Simulation summary

amorphous 4:2:3 indium-gallium-zinc oxide, O atom (bonded to 2 In and 1 Ga; 2.50 Å from the defect) at interstitial H (charge +1; as a hydroxyl; nearest metals Zn at 2.5 Å, In at 2.6 Å, Ga at 2.6 Å, In at 3.3 Å and Ga at 3.4 Å) / r2SCAN (remark: not checked against measurements; a learned potential made the glass; includes a lasting rearrangement of the glass; without the cell's charged background, about 0.2 eV higher per unit of positive charge; with the core hole its sign may differ) / O 1s binding energy shift in the initial-state approximation, relative to the O mean in the pristine film 0.11 eV / initial-state O 1s core-level binding energy shift relative to the same atom in the defect-free structure -0.10 eV
gas-phase reaction SiMe2(OMe)2 + NH3 → SiMe2(NH2)(OMe) + MeOH / PBE0-D3(BJ) (remark: not checked against measurements; the barrier from the reactants' complex may be much higher) / H_TS − ΣH(separated reactants) at 298 K, one step 117.0 kJ mol⁻¹ / activation entropy ΔS‡ at 298 K and 1 bar, elementary step, referenced to the isolated reactants -159 J/(mol K)
wurtzite ZnO, nearest-neighbor Cu_Zn–v_O pair, most favourable atomic arrangement for each defect charge / HSEsol (remark: not checked against measurements) / min eig(P_ij), elastic dipole tensor, q = +1, E_F − E_VBM = 0 (positive for expansion) 8.4 eV / intermediate principal value of the elastic dipole tensor (positive = expansive) for charge state +1, Fermi level at the VBM 10.7 eV / largest principal value of the elastic dipole tensor in charge state +1 with the Fermi level at the VBM (positive for lattice expansion) 12.4 eV
NbAs (I4_1md), freestanding 1.18 nm (001) film, 8 atomic planes, different top and bottom terminations (top: Nb), ordered array of 8.3 F adatoms per nm² on the upper surface, at 300 K, current flow in the better-conducting in-plane ⟨100⟩ direction / r2SCAN (remark: not checked against measurements) / ballistic conductance per unit width G/W 7.40 G₀/nm / ballistic Landauer conductance per cross-sectional area G/A 0.487 ×10¹⁵ S/m² / bulk-normalized ballistic conductance per area 9.64 / bulk-normalized conductivity (CRTA, same τ as bulk) 8.33
NiAl (Pm-3m), [001] step on the (110) surface, (210) vicinal, 6.1 Å terraces, step height 1 layer, no reconstruction, 2nd-lowest-energy edge termination (PBEsol, midpoint μ), min. CN = 8 at Ni, Al deficit 0.5 atoms/period vs bulk + terraces / RPBE on rescaled PBEsol geometries (remark: the same calculation in r2SCAN+rVV10 missed its lab check) / formation energy per step period at the center of the chemical potential range bounded by the pure elements 735 meV / step energy per unit length at chemical potentials midway between the pure-element limits 252.0 meV/Å / E_step per period (Ni-rich, μ_Ni = μ of pure Ni) 413 meV / E_step per period (Al-rich, μ_Al = μ of pure Al) 1057 meV
H interstitial in amorphous In-Ga-O (In:Ga = 2:1), mean of 3 sites, each with 1 In nearest neighbours / HSE06 (remark: a learned potential made the glass; not checked against measurements; in r2SCAN it would probably ionise first at some sites) / easiest single-hop barrier for hydrogen migration among the metal cations, charge state -1 0.64 eV
N solute at the fcc Cu Σ5 (001) twist boundary, solute concentration per unit boundary area: 1.56 nm⁻² / r2SCAN (remark: this method missed its lab check) / ΔE_seg of the lowest-energy segregation site vs. the most stable bulk Cu site (negative = favourable) -0.64 eV
gas-phase formation of Rh(CH3)F5 and Al(CH3)2F from RhF6 and Al(CH3)3 via ligand exchange / ωB97X-D3(BJ) (remark: a species has a lower, rearranged form; a species is a high-lying quartet, not what would really form) / entropy change of the reaction at 298 K and 1 bar 41.8 J/(mol K) / zero-point energy correction to the reaction enthalpy 1.4 kJ mol⁻¹
rutile TiO2, Pt_Ti, μ_i = μ_i(pure element) for every species / HSE06 (remark: a hybrid suits this metal reservoir poorly; not checked against measurements) / defect formation energy E^f for a mid-gap Fermi level 8.10 eV / ground-state defect charge for E_F − E_V = E_g/2 0.00 e / energy of formation for net charge +2 with the electron chemical potential at the VBM 6.98 eV / energy of formation for net charge +1 with the electron chemical potential at the VBM 7.42 eV / energy of formation for net charge 0 with the electron chemical potential at the VBM 8.10 eV / energy of formation for net charge -1 with the electron chemical potential at the VBM 11.03 eV
Ge in place of Al at the 180° domain wall on (10-10) in wurtzite AlN, the zigzag inversion boundary IDB*, charge +1, one defect per 93 Å² of wall, wall moving held flat / r²SCAN on r²SCAN+rVV10 geometries (remark: not checked against measurements; uncorrected for its images' field, which can attract the wall) / E_a for the wall step through the defect, easier direction 3.338 eV / E_b (wall step through the defect, harder direction) 3.465 eV / highest overall energy barrier for domain-wall motion past the defect in the easier direction 3.453 eV / overall activation energy for the domain wall to cross the defect, harder direction 3.470 eV
gas-phase dissociation SiPhF2 → SiF2 + Ph / ωB97M-V//ωB97X-D3(BJ) (remark: not checked against measurements) / D_0 2.02 eV
gas-phase reaction Cr(CO)5(PEt3) → Cr(CO)4(PEt3) + CO / ωB97M-V//PBE0-D3(BJ) (remark: this method missed its lab check) / ΔH_diss(298 K) of the bond 169.4 kJ mol⁻¹ / free energy change ΔG for the reaction at 298 K, 1 bar 117 kJ mol⁻¹ / free energy change ΔG for the reaction at 500 K, 1 bar 82 kJ mol⁻¹ / free energy change ΔG for the reaction at 700 K, 1 bar 48 kJ mol⁻¹
HF/β-Si3N4(10-10) (1.5 molecules nm⁻² adsorbed on the clean surface), periodic surface cell, 1.32 nm² in area / HSE06//r²SCAN+rVV10 (remark: a rebuilt layer, which a real surface needn't reach) / valence band edge of the top half of the slab, referenced to the vacuum level -6.04 eV / CBM of the slab's upper half vs. vacuum -2.81 eV
diamond-cubic Ge, Cu_Ge, μ_i = μ_i(pure element) for every species / rev-vdW-DF2 with HSE06 band edges (remark: an unsure finite-size correction; not checked against measurements) / defect formation energy E^f for a mid-gap Fermi level 1.11 eV / ground-state defect charge for E_F − E_V = E_g/2 -2 e
CH2CCH2* + O* → CH2CCH* + OH* on Ru(0001) / r²SCAN+rVV10//rev-vdW-DF2 (remark: not checked against measurements) / ΔE_rxn (species adsorbed separately) 0.24 eV
splitting of the Ge-Ge bond by HF under aqueous conditions in the GeH(GeH3)F-GeH3 cluster representing germanium, associative pathway, 3 additional explicit waters, etchant concentration 1 mol/L / ωB97M-V/C-PCM//B3LYP-D4 (remark: this method missed its lab check; ωB97M-V's barriers for Ge and SiGe are far above those from measured etch rates) / ΔG‡(25 °C, largest rise from reactants or any earlier minimum) 165.9 kJ mol⁻¹ / log10(k_Eyring/s⁻¹) per bond at 25 °C with 1 mol/L etchant -16.3
C (Fd-3m), S on C's site / r²SCAN with HSE06 band edges (remark: an unsure finite-size correction) / zero-phonon line for electron capture in charge state +2 2.75 eV / Franck–Condon shift for electron capture at charge +2 0.36 eV / mean phonon energy ħω for electron capture at q = +2 101 meV / Huang–Rhys factor (lower bound) for electron capture in the +2 charge state 3.6 / classical electron capture barrier ΔE_b (initial charge +2) 3.95 eV / PL band width W(300 K) for electron capture by the +2 state 0.46 eV
gas-phase dissociative electron attachment e⁻ + AlH2(nBu) → AlH2 + nBu⁻ / r²SCAN-D4//ωB97X-D3(BJ) (remark: not checked against measurements) / thermochemical threshold E_th(0 K) 3.22 eV
4H-SiC (P63mc), B on C's site next to interstitial O, 4H polytype, charge -1, on the C site with 4 Si at 1.89 Å, atom: O with 1 B at 1.43 Å and 2 Si at 1.58 to 2.09 Å, part of the defect / r²SCAN ΔSCF (remark: such values missed their lab check) / O 1s binding energy minus that of oxygen substituting for carbon in charge state +2 -3.45 eV / initial-state term of ΔE_B(O 1s) (reference: O on the C site, defect charge +2) -4.16 eV / O 1s XPS shift due to final-state effects (referenced to oxygen substituting for carbon in the +2 charge state) 0.71 eV
unsupported (111) nanosheet comprising 8 cationic layers of orthorhombic Pbcn-HfO2, 4.9 x 5.7 x 5.2 Å reference cell for hkl, uncovered surfaces / one-shot HSE06 on r²SCAN+rVV10 orbitals and geometries (remark: not checked against measurements; the k-mesh can miss a band edge) / ionisation energy (mean of both faces) 7.79 eV / E_ea averaged over the two sides 2.05 eV / theoretical bandgap (counting any surface states) 5.74 eV
amorphous 2:1:2 indium-gallium-zinc oxide, O atom (neighbours Ga at 1.86 Å (which has 4 O), Zn at 1.88 Å (4 O), In at 2.10 Å (5 O)), undefected host, quenched structure no. 2, broadening width 1 eV, energies corrected to reproduce the experimental peak in ZnO / r²SCAN with half a core hole (remark: not checked against measurements; a learned potential made the glass) / O K-edge absorption cross section at the 1st of 3 peaks 1.00 Mb / O K-edge XAS peak cross-section (peak 2 of 3) 1.40 Mb / O K-edge XANES peak cross-section (peak 3 of 3) 0.59 Mb
amorphous InGaZnO4 (cooled at 3 K/ps), O atom (of a hydroxyl; neighbours Ga at 1.95 Å (which has 5 O), In at 2.14 Å (6 O); H at 0.982 Å; 0.98 Å from the defect) at interstitial H (charge +1; as a hydroxyl; nearest metals Ga at 2.3 Å, Ga at 2.7 Å, In at 2.8 Å, Zn at 2.9 Å and In at 3.0 Å) / LAK with a full core hole on r²SCAN geometries (remark: such values missed their lab check; a learned potential made the glass; includes a lasting rearrangement of the glass) / E_onset(with defect) − E_onset(without defect) for the same atom's O K-edge absorption 1.89 eV / E_centroid(with defect) − E_centroid(without defect) for the same atom's O K-edge absorption 1.31 eV
amorphous 3:1:1 indium-gallium-zinc oxide, Ga atom (with a share of the trapped electrons; neighbours O at 1.87, 1.87 and 1.92 Å; nearest metal Zn at 2.33 Å; 3.32 Å from the defect) at interstitial H (charge -1; as a hydroxyl; nearest metals In at 2.6 Å, In at 2.6 Å, In at 3.2 Å, Ga at 3.3 Å and Zn at 3.7 Å) / r2SCAN (remark: a learned potential made the glass; metals trap two of the electrons, and in HSE06 such forms are almost never as stable as charge +1) / excess s-electron population in the atomic sphere over that of the same atom in the absence of the defect 0.12
an isolated pair of neutral O and Ne atoms, lowest electronic state found, classical scattering by the repulsive part of the potential, by centre-of-mass energy / scalar-relativistic Hartree-Fock (remark: not checked against measurements) / momentum-transport cross section for collisions at 100 eV 1.51 Å² / momentum-transport cross section for collisions at 300 eV 0.817 Å² / momentum-transport cross section for collisions at 1000 eV 0.354 Å² / momentum-transport cross section for collisions at 3000 eV 0.127 Å²
saddle point for the gas-phase BBr3 + CH3OH → BBr2OCH3 + HBr protonolysis reaction, singlet PES / ωB97X-D3(BJ) / magnitude of ν_imag 1007 cm^-1 / sum of Hirshfeld charges on the atoms of the first reactant -0.21 e
amorphous 4:1:1 indium-gallium-zinc oxide, Ga atom (bonded to 4 O at 1.83 to 1.86 Å), defect-free, melt-quenched sample 1 / r²SCAN with semicore states (remark: such values missed their lab check; a learned potential made the glass; the sign means little, as η is near 1) / ⁷¹Ga C_Q -9.2 MHz
substitutional nitrogen impurity (N_O) in amorphous In-Ga-Zn-O of composition In:Ga:Zn = 3:2:1, charge +1, as N bonded to an O, with O bonded to In at 2.11 Å, In at 2.14 Å, and N bonded to In at 2.13 Å, In at 2.15 Å / r2SCAN (remark: a learned potential made the glass) / O–N bond length 1.547 Å / wavenumber of the highest harmonic normal mode of the defect in a frozen host 724 cm^-1 / Bader charge on that O atom -0.91 e / Bader charge on that N atom -0.83 e
amorphous Al2O3 with a surface OH density of 7.2 nm⁻², surface O atom (bonded to H and Al, and to Si of the adsorbate; 0.1 Å below the adsorbate-free surface's top heavy atom) beside intact adsorbed Si2Cl6, 0.90 nm⁻² coverage / HSE06 ΔSCF on r²SCAN+rVV10 geometries (remark: its lab check passed, but had no case like this; one small patch, and a learned potential made the glass; the surface is metastable, as it has a lower form; a bond of the surface opens) / BE(O 1s) relative to E_vac of the surface prior to adsorption (single-line experimental calibration) 538.73 eV / O 1s CLS relative to the substrate component 2.74 eV
Si(100)-(2×1), with one F on each dimer atom, C atom (in C7H5CoO2; bonded to O and Co) of reacted CoCp(CO)2 (inserted into a surface Si-Si bond), coverage 0.85 per nm² / r²SCAN+rVV10 (remark: other products may be lower) / bonded C–O distance 1.15 Å / bonded C–Co distance 1.74 Å / z coordinate relative to the highest non-hydrogen atom of the slab without adsorbate 1.4 Å
(010) YF3, reaction Y(HCOO)* + 2 F* → Y vacancy + YF2(HCOO)(g) at a top Y atom (originally bonded to 8 F), periodic surface cell, 1.66 nm² in area / rev-vdW-DF2//r²SCAN+rVV10 (remark: not checked against measurements) / E_des(etch product) 5.28 eV
dehydrated a-SiO2 (strained, exposed Si sites, 1.4 free OH nm⁻²), O atom (in CH3O3S; bonded to S, and to Si of the surface) of reacted MeSO3H (split into CH3O3S (on Si) and H (on O)), 0.69 nm⁻² coverage / r²SCAN ΔSCF on r²SCAN+rVV10 geometries (remark: not checked against measurements; one small patch, and a learned potential made the glass; the surface is metastable, as it has a lower form; other products may be lower) / O 1s binding energy shift relative to O bonded to S in gas-phase methanesulfonic acid 0.99 eV / initial-state part of the O 1s shift (relative to O bonded to S in gaseous MeSO3H) 2.08 eV / final-state (screening) part of the O 1s shift (relative to O bonded to S in gaseous MeSO3H) -1.09 eV
gas-phase dissociative electron attachment e⁻ + InMe3(py) → InMe3⁻ + pyridine, py: pyridine / ωB97M-V//ωB97X-D3(BJ) (remark: not checked against measurements) / thermochemical threshold E_th(0 K) 0.52 eV